(0001) face of wurtzite-structure ZnO after hydroxylation, carrying 5.6 OH bridges per nm², surface Zn atom (bonded to 3 O, and to O of the adsorbate; 1.5 Å below the adsorbate-free surface's top heavy atom) beside the adsorbed product of the step O-Sn(iPr)(NMe2)2* + H2O → O-Sn(iPr)(NMe2)(OH)* + HNMe2 (earlier: Sn(iPr)(NMe2)3 binds at O-H and loses NMe2 as HNMe2), adsorbate coverage of 0.92 per nm² | r2SCAN+rVV10 (remark: the slab has an unscreened polarization field; the product may have lower forms) | d_min(Zn–O): 1.93 Å | distance from Zn to its farthest bonded O neighbor: 1.96 Å | Zn(surface)-O(adsorbate) bond distance: 1.99 Å
a-InGaZnO₄ (6.9 OH/nm²), surface Ga atom (bonded to 3 O, and to N of the adsorbate; 1.0 Å below the adsorbate-free surface's top heavy atom) beside reacted Zr(NEtMe)4 (turned into C12H33N4Zr (with H from the slab, on Ga and O)), adsorbate coverage of 0.43 per nm² | r2SCAN+rVV10 (remark: one small patch, and a learned potential made the glass; the surface is metastable, as it has a lower form; other products may be lower) | d_min(Ga–O): 1.84 Å | distance from Ga to its farthest bonded O neighbor: 1.90 Å | Ga(surface)-N(adsorbate) bond distance: 1.95 Å